Computed values

[CHGNet 0.3.0 (machine-learned potential)] HfSnO₂ in P321 (remark: doubtful: it relaxed to a cell whose proportions differ from the given one's by over 8%; without LO-TO splitting): highest optical phonon frequency at Γ = 787 cm⁻¹